First-principles data

crystal  space group  case  method  remark  largest shift of a host atom [Å]
tetragonal ZrSi4GeN8  I-4, tetragonal  neutral N vacancy (VN) (next to 2 Si), supercell size: 28 atoms  DFT-r2SCAN  -  0.321
cubic AlSc3N4  P-43m, cubic  neutral Ar interstitial (Ar(i)), supercell size: 32 atoms  DFT-r2SCAN  -  1.917
rhombohedral NbTaLi2O6  R3, rhombohedral  neutral H interstitial (H(i)), supercell size: 40 atoms  DFT-PBE  -  0.282
orthorhombic BaO2  Immm, orthorhombic  neutral Li interstitial (Li(i)), -1.6% biaxial strain in the (100) plane, 24-atom supercell  DFT-PBEsol  -  0.217
monoclinic NiMgO2  C2/m, monoclinic  neutral H interstitial (H(i)), supercell size: 24 atoms  DFT-PBE  doubtful  0.285
tetragonal WGeSi  P4/nmm, tetragonal  neutral H interstitial (H(i)), supercell size: 24 atoms  DFT-PBEsol  -  0.141
monoclinic Al3In2Sb5  Cm, monoclinic  neutral native Sb interstitial (Sb(i)), supercell size: 30 atoms  DFT-PBE  -  1.416
Ge5C3  P-43m  neutral Cu interstitial, 32-atom cell  DFT-r2SCAN  -  0.141
rhombohedral TaAgO3  R-3c, rhombohedral  neutral H interstitial (H(i)), supercell size: 30 atoms  DFT-PBE  -  0.264
m-ZrO2  -  neutral native Zr interstitial (Zr(i)), supercell size: 24 atoms  DFT-PBE  -  0.528
Y2Sc2InN5  C2/m  neutral H interstitial, 30-atom cell  DFT-PBE  -  0.276
CdSn2Te3  P-3m1  neutral Cd interstitial, 24-atom cell  DFT-r2SCAN  -  1.280
B20 CoSi  P213  neutral N interstitial, 32-atom cell  DFT-PBEsol  -  0.394
scheelite-type WBaO4  -  neutral native O interstitial (O(i)), supercell size: 24 atoms  DFT-PBE  -  0.855
ZrSnHf2Si4O16  Immm  neutral O vacancy (site 2 of 5), 24-atom cell  DFT-PBE  -  0.265
rhombohedral Al5BN6  R3, rhombohedral  neutral native B interstitial (B(i)), supercell size: 48 atoms  DFT-PBEsol  -  0.816
Ta2WNb3C3N3  P31m  neutral N interstitial, 36-atom cell  DFT-PBEsol  -  0.646
4H-ZnS  -  neutral H interstitial (H(i)), supercell size: 32 atoms  DFT-PBEsol  -  0.582
trigonal Mo2SSe2Te  P3m1, trigonal  neutral native Te interstitial (Te(i)), supercell size: 24 atoms  PBE+D3(BJ)  -  2.829
trigonal Sn2GeSi  P3m1, trigonal  neutral O interstitial (O(i)), supercell size: 32 atoms  DFT-r2SCAN  -  0.559
orthorhombic Ge3Si5  Amm2, orthorhombic  neutral H interstitial (H(i)), supercell size: 32 atoms  DFT-r2SCAN  -  0.467
tetragonal NbTi3N4  P4/mmm, tetragonal  neutral C interstitial (C(i)), supercell size: 32 atoms  DFT-PBE  -  0.978
monoclinic Sc2YN3  P2/m, monoclinic  neutral F interstitial (F(i)), supercell size: 24 atoms  DFT-PBE  -  1.996
monoclinic NaOH  P21/m  neutral H interstitial, 24-atom cell  DFT-PBEsol  -  0.930
tetragonal Ga3InSb4  P-4m2, tetragonal  neutral native In interstitial (In(i)), supercell size: 32 atoms  DFT-r2SCAN  -  2.609
B1 BaTe  -  neutral C interstitial (C(i)), supercell size: 32 atoms  DFT-PBE  -  0.427
GaNbO4  Pmc21  neutral Ga vacancy, 24-atom cell  DFT-PBEsol  doubtful  1.625
trigonal WHfCN  P3m1, trigonal  neutral H interstitial (H(i)), supercell size: 36 atoms  DFT-r2SCAN  -  0.060
cubic C  Fd-3m, cubic  neutral F interstitial (F(i)), supercell size: 54 atoms  DFT-PBEsol  -  0.513
rhombohedral TaZrC2  R-3m, rhombohedral  neutral N interstitial (N(i)), supercell size: 28 atoms  DFT-PBE  -  0.181
Al2Rh  P4/mmm  neutral Rh interstitial, 24-atom cell  DFT-r2SCAN  -  0.111
zinc-blende ZnO  -  neutral F interstitial (F(i)), supercell size: 32 atoms  DFT-PBE  -  0.150